According to G0W0 with the Bethe-Salpeter equation (from r²SCAN), VTaYLuO₈ in I-4 has a computed optical gap by G0W0 and the Bethe-Salpeter equation of 3.93 eV, an energy of the lowest direct exciton by G0W0 and the Bethe-Salpeter equation of 3.93 eV and a computed binding energy of the exciton that the optical gap counts of 1.06 eV.
According to optB86b-vdW, double perovskite Cs2AgInBr6 in Fm-3m has a magnetic moment of 0.00 μB per atom.
At the PBE level, Nb₂Tm₄O₁₁ in C2/m shows a volume of 12.3 Å³ per atom.
At the r2SCAN level, Sc₂EuO₄ in Cmcm shows a largest atomic moment of 6.56 μB, a magnetisation of 0.00 T, a size of the spin polarisation at Fermi level of 0.0 % and a lead of parallel spins over the best other order of -6 meV per magnetic atom.
According to r2SCAN, ThInNSe₂ in P2₁/m has a computed least direct gap of 0.90 eV.
According to r²SCAN+U, YUO4 in I41/amd has a formation energy of -3.76 eV per atom.
At the r²SCAN+rVV10 level, Cs2(OH)I in P21/m shows a magnetic moment of 0.00 μB per atom.
At the r2SCAN level, TiAlGe in Cmcm shows a density of 5.20 g/cm³, an energy above competing phases of 46 meV/atom, a cohesive energy of 4.50 eV/atom and a states at Fermi level of 0.40 per eV per atom.
According to HSE06, Cs2AuO2I in Cmcm has a computed band gap of 3.30 eV.
At the r²SCAN+U level, Zn2FeRuO6 in R3 shows a density of 6.18 g/cm³ and an energy above competing phases of 27 meV/atom.
At the r²SCAN+rVV10 level, ordered Ba₀.₅Sr₀.₅O₂ in P4/mmm shows a computed least direct gap of 2.98 eV.
At the r2SCAN level, Hf2Co in Fd-3m (no spin) shows a density of 12.91 g/cm³, a cohesive energy of 6.01 eV/atom and a states at Fermi level of 0.802 per eV per atom.
According to PBE, PbPdYb₂ in Fm-3m has a density of 10.82 g/cm³, an energy above competing phases of 69 meV/atom, a cohesive energy of 3.07 eV/atom and a states at Fermi level of 1.64 per eV per atom.
According to r2SCAN, In₃Np in Pm-3m has a density of 9.68 g/cm³ and an energy above competing phases of -93 meV/atom.
At the a learned potential, on a structure that the potential relaxed and DFT didn't level, Cu₂CO₃Br₂ in C2 shows a volume by a learned potential, on a structure that it relaxed and DFT didn't of 15.67 Å³ per atom, a formation energy by a learned potential, on a structure that it relaxed and DFT didn't of -0.847 eV per atom and an energy above rivals by a learned potential, on a structure that it relaxed and DFT didn't of 62 meV per atom.
According to r2SCAN, NiCrS2 in R3m has a volume of 15.6 Å³ per atom.
According to HSE06 with spin-orbit coupling, defect chalcopyrite Al₂HgTe₄ has an excess of the least direct gap over the band gap by HSE06 with spin-orbit coupling of 0.00 eV and a narrowing of HSE06's band gap by spin-orbit coupling of 0.30 eV.
At the r²SCAN+rVV10 level, NbBaO₂N in P4mm shows a density of 6.37 g/cm³, an energy above competing phases of 27 meV/atom and a cohesive energy of 6.49 eV/atom.
At the r2SCAN level, Li₂NaAsS₄ in Pmn2₁ shows a formation energy of -0.95 eV per atom.
According to HSE06, HgSnBr2F4 in I-4m2 has a computed band gap of 1.83 eV.
According to HSE06, molybdenum(III) fluoride in R-3c has a computed band gap of 4.07 eV.
According to r2SCAN, Ir₅NiSc₂B₂ in P4/mbm has a density of 14.36 g/cm³, a cohesive energy of 6.82 eV/atom and a states at Fermi level of 0.38 per eV per atom.
At the rev-vdW-DF2 level, Tl₂GeBr₄Cl₂ in Imm2 shows a volume of 28.6 Å³ per atom.
At the r²SCAN+rVV10 level, CrSCl in P-31m shows a magnetic moment of 0.00 μB per atom.